Computed values

According to PBEsol ΔSCF on r2SCAN+rVV10 geometries, a Cl atom (in Cl3Ga; bonded to Ga; one of 2 alike) of reacted GaCl3 (inserted into a surface Si-Si bond) on Si(100)-(2×1), with one H on each dimer atom (coverage 0.85 per nm²) (remark: its lab check passed, but had no case like this; other products may be lower) has a core-level Cl 2p3/2 binding energy (from the vacuum level of the adsorbate-free surface, calibrated to one measured line) of 203.12 eV. At the RPBE ΔSCF on r2SCAN+rVV10 geometries level, a Cl atom (bonded to 3 Ru of the surface) of reacted AlMe2Cl (split into CH3Al (on Ru), CH3 (on Ru) and Cl (on Ru)) on Ru(0001) (clean surface) (θ = 0.99 nm⁻²) (remark: its lab check passed, but had no case like this; other products may be lower) shows a core-level Cl 2p3/2 binding energy (from the Fermi level, calibrated to one measured line) of 198.96 eV. At the r2SCAN ΔSCF on r2SCAN+rVV10 geometries level, a Cl atom (bonded to Mo, and to Ru of the surface) of intact adsorbed MoO2Cl2 on bare, unpassivated (110) RuAl (θ = 1.00 nm⁻²) (remark: its lab check passed, but had no case like this; partly dissociated, with a bond stretched by over 18%; at best metastable, as a reacted form is lower) shows a core-level Cl 2p3/2 binding energy (from the Fermi level, calibrated to one measured line) of 198.90 eV. At the r2SCAN ΔSCF on r2SCAN+rVV10 geometries level, a Cl atom (bonded to W; one of 4 alike) of intact adsorbed WOCl4 on OH-terminated amorphous Al2O3 (7.2 OH nm⁻²) (θ = 0.90 nm⁻²) (remark: its lab check passed, but had no case like this; one small patch, and a learned potential made the glass; the surface is metastable, as it has a lower form; a bond of the surface opens) shows a core-level Cl 2p3/2 binding energy (from the vacuum level of the adsorbate-free surface, calibrated to one measured line) of 204.16 eV. At the r2SCAN ΔSCF on r2SCAN+rVV10 geometries level, a Cl atom (in a molecule with no bond to the surface; bonded to 2 F) of intact adsorbed ClF3 on pristine am-InGaZnO4 surface (θ = 0.86 nm⁻²) (remark: its lab check passed, but had no case like this; one small patch, and a learned potential made the glass; partly dissociated, with a bond stretched by over 18%; at best metastable, as a reacted form is lower; less sure, as electrons probably drifted into a level that the hole pulls down; a charge-transfer final state, so the main line may lie higher) shows a core-level Cl 2p3/2 binding energy (from the vacuum level of the adsorbate-free surface, calibrated to one measured line) of 209.46 eV. At the r2SCAN ΔSCF on r2SCAN+rVV10 geometries level, a Cl atom (bonded to Si and Co of the surface) of adsorbed atomic Cl on bare CoSi2(111) slab whose topmost trilayer is Si–Co–Si (θ = 0.91 nm⁻²) (remark: its lab check passed, but had no case like this) shows a core-level Cl 2p3/2 binding energy (from the Fermi level, calibrated to one measured line) of 198.77 eV. According to r2SCAN ΔSCF on r2SCAN+rVV10 geometries, a Cl atom (bonded to 3 Cu of the surface; one of 3 alike) of reacted PCl3 (split into P (on Cu) and 3 × Cl (on Cu)) on Cu(111) (clean surface) (θ = 1.14 nm⁻²) (remark: its lab check passed, but had no case like this; other products may be lower) has a core-level Cl 2p3/2 binding energy (from the Fermi level, calibrated to one measured line) of 198.24 eV. According to HSE06 ΔSCF on r2SCAN+rVV10 geometries, a Cl atom (in ClOS; bonded to S, and to Hf of the surface) of reacted SOCl2 (split into ClOS (on Hf and O) and Cl (on Hf)) on OH-terminated m-HfO2(-111) (terminal OH: 2.3 nm⁻², bridging OH: 2.3 nm⁻²) (θ = 0.76 nm⁻²) (remark: its lab check passed, but had no case like this; other products may be lower) has a core-level Cl 2p3/2 binding energy (from the vacuum level of the adsorbate-free surface, calibrated to one measured line) of 204.24 eV. At the PBEsol ΔSCF on r2SCAN+rVV10 geometries level, a Cl atom (in Cl2MoO; bonded to Mo, and to Co of the surface) of the adsorbed product of the step MoO2Cl2 → MoOCl2* + O* on Co(0001) (clean surface) (θ = 1.19 nm⁻²) (remark: its lab check passed, but had no case like this; the product may have lower forms) shows a core-level Cl 2p3/2 binding energy (from the Fermi level, calibrated to one measured line) of 198.80 eV. According to RPBE ΔSCF on r2SCAN+rVV10 geometries, a Cl atom (in Cl3Hf; bonded to Hf, and to Ir of the surface) of the adsorbed product of the step HfCl4 → HfCl3* + Cl* on Ir(111) (clean surface) (θ = 0.98 nm⁻²) (remark: its lab check passed, but had no case like this; the product may have lower forms) has a core-level Cl 2p3/2 binding energy (from the Fermi level, calibrated to one measured line) of 198.73 eV. According to HSE06 ΔSCF on r2SCAN+rVV10 geometries, a Cl atom (bonded to 2 Al of the surface) of reacted AlCl3 (split into AlCl2 (on Al and N) and Cl (on Al)) on bare, unpassivated (10-10) AlN (θ = 1.08 nm⁻²) (remark: its lab check passed, but had no case like this; other products may be lower) has a core-level Cl 2p3/2 binding energy (from the vacuum level of the adsorbate-free surface, calibrated to one measured line) of 203.64 eV. At the PBEsol ΔSCF on r2SCAN+rVV10 geometries level, a Cl atom (in Cl3Si; bonded to Si) of the adsorbed product of the step SiCl4 → SiCl3* + Cl* on Mo(110) (clean surface) (θ = 0.89 nm⁻²) (remark: its lab check passed, but had no case like this; the product may have lower forms; a charge-transfer final state, so the main line may lie higher) shows a core-level Cl 2p3/2 binding energy (from the Fermi level, calibrated to one measured line) of 199.23 eV. At the HSE06 ΔSCF on r2SCAN+rVV10 geometries level, a Cl atom (in Cl3HHfLaO2; bonded to Hf; one of 2 alike) of the adsorbed product of the step La-O-H* + HfCl4 → La-O-HfCl3* + HCl (earlier: LaCp3 binds at O-H and loses Cp as CpH, then H2O replaces the grafted group's Cp with OH, releasing CpH (twice)) on α-cristobalite SiO2 (101) with silanol number α_OH = 4.9 nm⁻² (single silanols) (θ = 0.61 nm⁻²) (remark: its lab check passed, but had no case like this; the product may have lower forms) shows a core-level Cl 2p3/2 binding energy (from the vacuum level of the adsorbate-free surface, calibrated to one measured line) of 204.57 eV. According to HSE06 ΔSCF on r2SCAN+rVV10 geometries, a Cl atom (in Cl4Si2; bonded to Si; Cl-Si 2.17 Å) of the adsorbed product of the step N-H* + N-Si(SiCl3)Cl2* → (N)2Si(SiCl3)Cl* + HCl (earlier: Si2Cl6 binds at N-H and loses Cl as HCl; SiCl3 = trichlorosilyl) on β-Si3N4(0001) (6.0 NH2/nm², 6.0 NH/nm²) (θ = 0.67 nm⁻²) (remark: its lab check passed, but had no case like this; the product may have lower forms) has a core-level Cl 2p3/2 binding energy (from the vacuum level of the adsorbate-free surface, calibrated to one measured line) of 202.15 eV. At the r2SCAN ΔSCF on r2SCAN+rVV10 geometries level, a Cl atom (in Cl3Mo; bonded to Mo, and to 2 W of the surface) of the adsorbed product of the step MoCl4* → MoCl3* + Cl* (earlier: MoCl5 dissociates at its bond to Cl) on W(110) (clean surface) (θ = 0.88 nm⁻²) (remark: its lab check passed, but had no case like this; the product may have lower forms) shows a core-level Cl 2p3/2 binding energy (from the Fermi level, calibrated to one measured line) of 198.87 eV. According to r2SCAN ΔSCF on r2SCAN+rVV10 geometries, a Cl atom (bonded to Hf; one of 4 alike) of gaseous hafnium tetrachloride (HfCl4) (single molecule in vacuum) (remark: its lab check passed, but lacked some of these elements) has a core-level Cl 2p3/2 binding energy (from the vacuum level, calibrated to one measured line) of 206.13 eV, a core-level Cl 2p3/2 binding-energy shift (relative to Cl bonded to H in gaseous HCl) of -1.26 eV, an initial-state part of the Cl 2p3/2 shift (relative to Cl bonded to H in gaseous HCl) of 0.16 eV and a final-state (screening) part of the Cl 2p3/2 shift (relative to Cl bonded to H in gaseous HCl) of -1.42 eV. According to r2SCAN ΔSCF on r2SCAN+rVV10 geometries, a Cl atom (in Cl3Hf; bonded to Hf; Cl-Hf 2.34 Å) of the adsorbed product of the step O-H* + HfCl4 → O-HfCl3* + HCl on (001)-oriented anatase TiO2 after surface hydroxylation (4.7 × 10¹⁴ terminal OH groups/cm²) (θ = 0.78 nm⁻²) (remark: its lab check passed, but had no case like this; the real surface's full reconstruction is left out; the product may have lower forms) has a core-level Cl 2p3/2 binding energy (from the vacuum level of the adsorbate-free surface, calibrated to one measured line) of 204.54 eV. According to PBEsol ΔSCF on r2SCAN+rVV10 geometries, a Cl atom (in ClMoO2; bonded to Mo) of the adsorbed product of the step O-H* + MoO2Cl2 → O-MoO2Cl* + HCl on TiN(111) with a mixed O/OH termination (O:OH = 2:1) filling all sites of the next N layer (θ = 1.08 nm⁻²) (remark: its lab check passed, but had no case like this; an idealized termination; the product may have lower forms) has a core-level Cl 2p3/2 binding energy (from the Fermi level, calibrated to one measured line) of 199.08 eV.